First-principles data

crystal  space group  case  theory  remark  result
CoPt2Pd5  I4/mmm, no. 139  spins alternating (110) planes  BEEF-vdW  -  density of states within about 0.4 eV of the Fermi energy 1.510 states/eV per atom; largest local magnetic moment (spin contribution) 2.157 Bohr magnetons
TiHf2NbO8  Cm  -1.2% uniaxial strain along [001]  PBEsol  doubtful: the average over energy may be far from the value at the Fermi level itself, and can even change the other way  density of states within about 0.4 eV of the Fermi energy 0.579 states/eV per atom